Simulation summary

r2SCAN predicts that Ta4NiIr7 (space group C2/m) (+2% biaxial strain in the (001) plane) has a calculated band gap of 0.00 eV.
HSE06 predicts that hexagonal CoTlCl3 (space group P63/mmc, No. 194) (remark: doubtful) has a calculated band gap of 3.17 eV.